DFT results

[HSE06] WRu5Si4 (space group P4/mmm) (remark: without LO-TO splitting): top optical phonon = 480 cm-1
[PET-OMat-S (machine-learned potential)] Mn2PtGe (space group P4/mmm) (remark: without LO-TO splitting): top optical phonon = 255 cm-1
[r2SCAN] Ba2Au3Ga (space group Pmm2) (remark: without LO-TO splitting): top optical phonon = 174 cm-1
[PET-OMAD-S (machine-learned potential)] HgZn4Se4Te (space group No. 44) (remark: without LO-TO splitting): top optical phonon = 220 cm-1
[PBEsol] MgNi2In (space group No. 194) (remark: without LO-TO splitting): top optical phonon = 320 cm-1
[r2SCAN] orthorhombic perovskite lanthanum scandate, uniaxial strain ε = +2.4% along [010] (remark: without LO-TO splitting): top optical phonon = 664 cm-1
[r2SCAN] KLiSnS2 (space group No. 12), external pressure of 2 GPa (remark: without LO-TO splitting): top optical phonon = 483 cm-1
[PBEsol] silver zinc phosphate (AgZnPO4) (space group No. 82) (remark: without LO-TO splitting): top optical phonon = 972 cm-1